First-principles data

Task: estimate the r2SCAN meta-GGA result for Th3YCa2Sb6 in C2/m.
Answer: α_V/3 at 300 K (r2SCAN, full QHA) 10.6 ppm/°C, r²SCAN fraction of the positive part of CTE(300 K) compensated by modes with γ_i < 0 0.00 %, lowest linear thermal expansion coefficient in any direction at 300 K (r2SCAN) 9.1 ppm/°C and r2SCAN linear thermal expansion coefficient (LTEC) along the direction of maximum expansion at 300 K 11.9 ppm/°C